Computed values

Cu3BrCl2 (Cmc21) was studied in r2SCAN+rVV10, where its calculated density equals 4.75 g/cm³, its decomposition energy (negative if stable) equals 20 meV/atom and its cohesive energy equals 3.24 eV per atom.
CaBi2S4 (R-3m) was studied in DFT-r2SCAN, where its cell volume per atom equals 26.2 Å³ per atom.